DFT results

| compound | space group | system | method | remark | result |
|---|---|---|---|---|---|
| ClF3 on clean amorphous InGaZnO4 | - | coverage 0.86 per nm², reacted: split into F2Cl (on In and O) and F (on Zn), 1 Cl-F bond opened | ωB97M-V//r2SCAN+rVV10 | not checked against measurements; one small patch, and a learned potential made the glass; other products may be lower | ΔE_ads, reactive, from the gas phase (exothermic < 0) -2.92 eV |
| isolated neutral Be–Pt atom pair | - | collision: head-on, energy: CM frame, electronic state: lowest found | scalar-relativistic Hartree-Fock | not checked against measurements; lacks spin-orbit coupling, which matters here | classical turning point at 1 eV 1.535 Å; classical turning point at 3 eV 1.435 Å; classical turning point at 10 eV 1.253 Å; classical turning point at 30 eV 1.047 Å; classical turning point at 100 eV 0.804 Å |
| amorphous phase of In-Ga-Zn-O with 5:1:6 cation stoichiometry | - | O atom (bonded to 1 In, 1 Ga and 1 Zn; 1.54 Å from the defect) at interstitial H (charge -1; as a hydroxyl; nearest metals Zn at 2.4 Å, Zn at 2.5 Å, Zn at 2.5 Å, Ga at 2.7 Å and In at 2.8 Å) | r2SCAN meta-GGA | such values missed their lab check; a learned potential made the glass; it may ionize in a larger cell; metals trap two of the electrons, and in HSE06 such forms are almost never as stable as charge +1; includes a lasting rearrangement of the glass | NQCC C_Q for ¹⁷O 3.05 MHz; η (EFG) 0.30 |
| Pt3 cluster on Ag(111) | - | no chemical reaction with the support | RPBE | the same calculation in r2SCAN+rVV10 missed its lab check | energy of the heaped or upright form less the flat-lying form 0.96 eV |
| amorphous InZnO_x (In/Zn = 1/3) | - | O atom (neighbours Zn at 1.87 Å (which has 3 O), Zn at 2.00 Å (5 O), Zn at 2.01 Å (4 O), In at 2.26 Å (6 O); 3.16 Å from the defect) at an O vacancy (charge 0; the missing O was bonded to 1 In and 3 Zn; nearest metals Zn at 1.7 Å, Zn at 1.8 Å, In at 2.0 Å, Zn at 2.4 Å and In at 3.3 Å) | LAK on r2SCAN geometries | such values missed their lab check; a learned potential made the glass | NQCC C_Q for ¹⁷O -2.56 MHz; η (EFG) 0.38 |
| reaction Ru(acac)3(g) + 9 (CH3)2NNH2(g) → Ru(s) + 9 CH3NCH2(g) + 9 HCN(g) + 6 CO(g) + 39/2 H2(g) | - | acac: acetylacetonate | optB88-vdW//rev-vdW-DF2 | this method missed its lab check, putting depositions too far uphill | electronic reaction energy ΔE_r 24.29 eV; ΔG_rxn (200 °C, each gas at 1 bar) -4.64 eV; ΔG_rxn (300 °C, each gas at 1 bar) -9.47 eV; ΔG_rxn (400 °C, each gas at 1 bar) -14.35 eV |
| hydroxylated (-111) surface of monoclinic ZrO2, with 4.5 bridging OH groups per nm² | - | reaction MoCl5 → MoCl4* + Cl* at a full inhibitor layer of butanethiol (bound by BuSH + OH* → C4H9S* + H2O; 3.0 per nm²), less one molecule per cell,, A = 1.33 nm² per cell | HSE06-D3(BJ)//r2SCAN+rVV10 | not checked against measurements; from a constrained structure, not a true saddle; the true top may be higher | apparent barrier (transition state vs. separated reactants) -1.52 eV; surface reaction barrier starting from the adsorbed state 1.05 eV; ΔE_TS, inhibited minus uninhibited surface, each at its best site 1.89 eV |
| 4H-SiC | P63mc | Pt in an interstitial position (Pt_i), total spin moment of 1 μB in the -1 charge state and 0 μB in the -2 charge state | HISS | such barriers missed their lab check, and real ones can be far lower | electron capture barrier E_b (classical, CCD, initial charge state q = -1) 0.04 eV; nonradiative electron capture barrier in the Marcus approximation, charge state -1 before capture 0.04 eV |
| TiO2:Ca (rutile, 1 Ca_Ti + 1 V_O in 16 f.u.) | - | lowest arrangement found, stress-free, space group Fmm2, the ideal rutile cell's axes a ≤ b, single domain at 0 K and fixed strain | GGA-PBEsol | the same calculation in r2SCAN+rVV10 missed its lab check; the rutile cell can't hold a distortion that may lower it; the cell is polar, so this may be a frozen ferroelectric's response; undoped rutile TiO2 comes out much too soft | differential permittivity along c averaged over fields from −1 to +1 MV/cm 177; change in c-axis polarization from 0 to 1 MV/cm 15.56 μC/cm²; energy stored per unit volume in a 1 MV/cm field parallel to c 7.20 J/cm³ |
| one Au adatom on defective free-standing monolayer 1T-PtSe2 (one Pt vacancy) | - | - | RPBE on r2SCAN+rVV10 geometries | not checked against measurements; a trap on the path costs more to leave; leaving the opening costs more | through-layer migration barrier for an atom landing on the lower face, relative to its landing site 1.08 eV |
| amorphous phase of In-Ga-Zn-O with 1:1:2 cation stoichiometry | - | Ga atom (bonded to 5 O at 1.83 to 2.25 Å), pristine, quenched model 3 | r2SCAN with semicore states | such values missed their lab check; a learned potential made the glass | ⁷¹Ga quadrupolar coupling constant C_Q 28.2 MHz |
| a 5-atom Rh cluster on Cu(111) | - | unreacted with the surface | GGA-PBEsol | the same calculation in r2SCAN+rVV10 missed its lab check; the program warned about an electronic state | energy of the heaped or upright form less the flat-lying form 0.62 eV |
| hexagonal wurtzite AlN with a cation-site Hf fraction of 4.17% and an anion-site C fraction of 4.17% | - | zero pressure, one Al46Hf2C2N46 SQS, single-domain state | DFT-LDA | not checked against measurements | piezoelectric coefficient e33 2.12 C/m²; piezoelectric coefficient e31 -0.74 C/m²; piezoelectric coefficient e15 -0.32 C/m²; clamped-film piezoelectric coefficient e31,f -1.46 C/m² |
| transition state of the gas-phase protolysis NiCp2 + CH3OH → Ni(CH3O)Cp + CpH | - | on the triplet potential energy surface | ωB97X-D3(BJ) | - | Ni···C separation in the bond undergoing cleavage 2.34 Å; MBO(Ni–C) for the breaking bond 0.63; H···O separation in the bond undergoing cleavage 1.39 Å; MBO(H–O) for the breaking bond 0.26; length of the developing nickel–oxygen bond 1.90 Å; Mayer bond order between the bond-forming Ni and O atoms 0.60 |
| amorphous In-Ga-Zn oxide (In:Ga:Zn = 1:3:2) | - | O atom (bonded to 1 In and 2 Ga; 2.99 Å from the defect) at interstitial H (charge -1; as H on metal; nearest metals Zn at 1.8 Å, In at 1.9 Å, Ga at 2.7 Å, In at 3.2 Å and Ga at 3.2 Å) | r2SCAN meta-GGA | such values missed their lab check; a learned potential made the glass; usually not the lowest form at this charge | NQCC C_Q for ¹⁷O 5.48 MHz; η (EFG) 0.09 |
| Ge(110) with a monolayer of H (one on each outermost Ge atom) | - | etch step (*Ge)(*GeH)GeF2 + HF(g) → (*Ge)GeF3 + *GeH2 (HF breaking the Ge-Ge chain bond; once the site has reacted with 1 HF), simulation cell of 1.36 nm² | HSE06-D3(BJ)//r2SCAN+rVV10 | not checked against measurements | adsorption energy E_ads before reaction (negative = exothermic) -0.33 eV; energy change on forming the product from the separated reactants 0.20 eV |